DFT results

Calculations on LaBN$_2$ (P$\bar{1}$) with HSE06 yield a calculated energy gap of 3.25 eV. Calculations on YCuSb$_2$ (P4/nmm) with Eliashberg theory (on r2SCAN's linear response, with PBEsol's spin-orbit correction) yield an electronic heat capacity coefficient calculated with r2SCAN, after any correction for spin-orbit interaction of 4.12 mJ/(mol K²), an anisotropic Migdal–Eliashberg critical temperature T$_c$ (r²SCAN, SOC-corrected where applicable) of 0.4 K, a λ$_{ep}$ of 0.42, a T$_c$ from the isotropic Eliashberg equations using r2SCAN with any SOC correction applied of 0.2 K, a clean-limit λ$_L$ (r2SCAN, SOC-corrected where applicable) of 50 nm and a clean-limit coherence length (r2SCAN, with any SOC correction) of 3148 nm. With r2SCAN, we obtain for La$_2$NiN (Cmcm) a √⟨v_F²⟩ of 4.17 10⁵ m/s, an a-axis plasma energy ħω_p of 3.52 eV, a b-axis plasma energy ħω_p of 1.63 eV and an ω$_p$,c of 4.35 eV. With r2SCAN, we obtain for Ag$_2$GeSeS$_2$ (Cmc2$_1$) a calculated energy gap of 0.80 eV.